DFT results

wurtzite AlN (P63mc), Be on Al's site next to Ge on Al's site, charge +1, spin 1/2, about C1 symmetry, nucleus: N with 3 Al at 1.88 to 1.89 Å, with the most spin / DD-PBE0 on HSE06 geometries / isotropic hyperfine parameter A_iso of ¹⁴N: 21.7 MHz / dipolar hyperfine coupling T of ¹⁴N (A∥ = A_iso + 2T): 35.3 MHz / e²Qq/h (¹⁴N): 5.70 MHz / spin-up minus spin-down electron count in the atom's Voronoi cell: 0.762 electrons
wurtzite GaN (P63mc), Ca on Ga's site next to Zn on Ga's site, charge -1, spin 1/2, about Cs symmetry, nucleus: N with 4 Ga at 1.93 to 1.96 Å, 2.9 Å from the atom with the most spin, mean of 2 alike / HSE06 hybrid DFT / isotropic hyperfine parameter A_iso of ¹⁴N: 3.61 MHz / dipolar hyperfine coupling T of ¹⁴N (A∥ = A_iso + 2T): 2.40 MHz / e²Qq/h (¹⁴N): 0.22 MHz / electric field gradient asymmetry parameter: 0.30 / spin-up minus spin-down electron count in the atom's Voronoi cell: 0.041 electrons / s contribution to the site's PAW-sphere spin magnetisation: 0.002 electrons